{"compound": "α-Al2O3", "space_group": "R-3c", "system": "Hf on Al's site next to Si on Al's site, charge +1, spin 1/2, about C3 symmetry, nucleus: O with 2 Al at 1.80 to 1.81 Å and 1 Hf at 2.04 Å, 2.39 Å from the atom with the most spin, mean of 3 alike", "method": "PBEsol on HSE06 geometries", "remark": "this charge is never the stable one", "¹⁷O Fermi contact term [MHz]": -55.0, "anisotropic part b of the ¹⁷O hyperfine interaction (A∥ = a_iso + 2b) [MHz]": -16.6, "oxygen-17 quadrupole coupling constant (QCC) [MHz]": -2.43, "Voronoi spin population of the atom [electrons]": 0.114}
{"compound": "clean TiN(100) surface", "system": "ordered monolayer of the thiol C11H25NS (R-SH → RS* + ½ H2, R = 11-aminoundecyl), surface density 4.48 molecules per nm², 2 in each cell", "method": "rev-vdW-DF2", "remark": "this kind of calculation missed its lab check; such tilts were far too large", "mean tilt angle θ of the tails relative to the surface normal [degrees]": 37}
{"compound": "transfer of the cyclo-C(CH2)CHCHCHCH ligand from the Rh adatom of Rh(cyclo-C(CH2)CHCHCHCH)* to the Rh(100) surface", "method": "r2SCAN+rVV10//rev-vdW-DF2", "remark": "the same calculation in rev-vdW-DF2 missed its lab check; an adsorbate's ring lies on the surface, and has nearly left its metal", "activation barrier relative to the adsorbed reactant [eV]": 0.65}
{"compound": "one H2O molecule on monolayer h-BN (free-standing) with a triangular 9-atom pore formed by removing six B and three N, one H per rim atom on all 9 rim atoms", "system": "trapped in its well within the hole", "method": "r2SCAN+rVV10", "pore expansion, average in-plane shift of the nearest N atoms away from the guest [angstrom]": -0.01, "pore expansion, average in-plane shift of the nearest H atoms away from the guest [angstrom]": 0.04}
{"compound": "monoclinic ZrO2", "space_group": "P21/c", "system": "Cl on O's site next to Sc on Zr's site, charge +2, on the O site with 3 Zr at 2.05 to 2.16 Å, atom: Cl with 2 O at 1.73 to 2.25 Å, 1 Sc at 2.45 Å and 4 Zr at 2.69 to 3.25 Å, part of the defect", "method": "HSE06 ΔSCF on r2SCAN geometries", "remark": "such values missed their lab check, which had only other elements", "Cl 2p binding energy minus that of chlorine substituting for oxygen in charge state +1 [eV]": 2.26}
{"compound": "reaction Si2H6* + F* → SiH3SiH2* + HF* on Si-terminated PtSi(011) (axes b < a < c) precovered with 5.1 F per nm²", "system": "surface cell area 1.58 nm²", "method": "harmonic transition-state theory on RPBE//rev-vdW-DF2", "remark": "it may split as it lands; the surface itself rearranges; only an estimate, as no saddle converged", "log10 k_fwd (s⁻¹ per site, unit coverages) at 200 °C": -10.7, "log10 k_fwd (s⁻¹ per site, unit coverages) at 300 °C": -6.8, "log10 k_fwd (s⁻¹ per site, unit coverages) at 400 °C": -4.1}
{"compound": "ferroelectric orthorhombic HfO2", "system": "In_Hf center, charge 0, spin 1/2, about C1 symmetry, nucleus: Hf with 7 O at 2.05 to 2.20 Å, 2.14 Å from the atom with the most spin", "method": "PBEsol on HSE06 geometries", "remark": "a lower, rearranged state exists; the electron may be partly the host's own; the isotropic part lacks core polarization", "¹⁷⁷Hf isotropic hyperfine parameter a_iso [MHz]": -8.13, "dipolar ¹⁷⁷Hf hyperfine coupling constant T (A∥ = a_iso + 2T) [MHz]": -0.14}
{"compound": "amorphous In-Ga-Zn oxide (In:Ga:Zn = 3:1:1)", "system": "Zn atom (bonded to 4 O; 2.57 Å from the defect) at an O vacancy (charge +2; the missing O was bonded to 2 In and 2 Zn; nearest metals In at 2.0 Å, In at 2.2 Å, Zn at 2.6 Å, Zn at 2.9 Å and Zn at 3.1 Å)", "method": "LAK on r2SCAN geometries", "remark": "such values missed their lab check; a learned potential made the glass; includes a lasting rearrangement of the glass", "zinc-67 quadrupolar coupling C_Q [MHz]": 28.2}
{"compound": "Cu", "space_group": "No. 225", "system": "foreign Zn atom on the (100) crystal face, Zn embedded in the topmost layer midway between steps, replacing one Cu, Zn–Zn spacing 7.6 Å parallel to the steps, which run along [011] between 11.4 Å terraces on non-reconstructed vicinal (9 -1 1)", "method": "PBEsol", "remark": "converged only to about 0.04 eV", "change in work function (Φ − Φ_clean) [eV]": -0.04}
{"compound": "a-InGaZnO (In:Ga:Zn = 5:1:3)", "system": "O atom (bonded to 2 In and 2 Zn; 3.47 Å from the defect) at an O vacancy holding one H (charge -1; as H on metal; the missing O was bonded to 2 In and 2 Zn; nearest metals Zn at 1.7 Å, Zn at 2.0 Å, In at 2.3 Å, In at 2.4 Å and Ga at 3.5 Å)", "method": "LAK on r2SCAN geometries", "remark": "such values missed their lab check; a learned potential made the glass; it may ionize in a larger cell; metals trap two of the electrons, and in HSE06 such forms are almost never as stable as charge +1", "NQCC C_Q for ¹⁷O [MHz]": 2.37}
{"compound": "the gas-phase ligand exchange Zr(C2H5)Cl3 + Zn(C2H5)2 → Zr(C2H5)2Cl2 + Zn(C2H5)Cl", "method": "PW6B95-D3(BJ) on a saddle from the learned potential OrbMol-v2", "remark": "not checked against measurements; DFT didn't confirm this saddle", "Eel(TS) − ΣE_el(isolated reactants) for the singlet path [kJ mol⁻¹]": -28.8}
{"compound": "diamond-cubic Ge", "space_group": "Fd-3m", "system": "interstitial B, charge -1, no free-carrier scattering, 1e20 defects/cm³", "method": "r2SCAN + T-matrix and Boltzmann transport", "remark": "this method missed its lab check on dopants that give free carriers; rough, as its electronic state depends on the k-points", "lattice thermal conductivity at 300 K with defect scattering from force-constant changes only (defect mass neglected) [W/(m·K)]": 28.2}
{"compound": "β-Ga2O3", "system": "(Hf_Ga–V_Ga) defect complex, first Ga site 4-coordinate by O, mean 1.84 Å, second Ga site 4-coordinate by O, mean 1.84 Å, spin-only moments 1 μB (charge -1) and 0 μB (charge -2), charge -2 in a higher-lying local minimum", "method": "DD-r2SCAN", "remark": "it has rearranged away from the named sites; one charge is never the lowest (negative U)", "mass-weighted displacement ΔQ between charge states -1 and -2 [amu^½ Å]": 2.67, "maximum atomic displacement between charge states -1 and -2 [angstrom]": 0.18}
{"compound": "Ru", "space_group": "No. 194", "system": "(0001) cleavage with Pt replacing Ru atoms at the fracture plane, 3.95 Pt atoms/nm² (1 per 4 primitive surface cells), charge-neutral supercell, cleaved between atomic layers 2.13 Å apart", "method": "RPBE on rescaled r2SCAN geometries", "remark": "not checked against measurements", "energy per unit cross-sectional area to cleave into two relaxed surfaces [J/m2]": 4.38}
{"compound": "β-Si3N4(0001) functionalized with NH2 at 6.0/nm² and NH at 6.0/nm²", "system": "band of the antisymmetric Si-C stretch of CH3 bonded to Si (mixed with the rock of CH3 bonded to Si; the lower in wavenumber of 2 such; one mode per cell) at the reacting site after the step N-H* + SiMe3(NMe2) → N-SiMe2(NMe2)* + CH4, cell area 1.5 nm²", "method": "r2SCAN+rVV10", "remark": "the product may have lower forms", "average length of the stretching bonds [angstrom]": 1.872, "Cartesian interatomic force constant along the bond [eV/Å²]": 14.3, "portion of the band attributable to the stated motion [%]": 49}
{"compound": "(101)-oriented α-cristobalite SiO2 with surface concentrations of 2.4 × 10¹⁴ OSi(CH3)3/cm² and 2.4 × 10¹⁴ OH/cm²", "system": "N atom (in a molecule with no bond to the surface; bonded to H, N and C; donating an H bond to O) of intact adsorbed benzotriazole, coverage = 0.61/nm2", "method": "PBEsol ΔSCF on r2SCAN+rVV10 geometries", "remark": "its lab check passed, but had no case like this; one of several forms of this termination", "N 1s binding energy (referenced to the vacuum level of the adsorbate-free surface, calibrated to one measured line) [eV]": 406.01}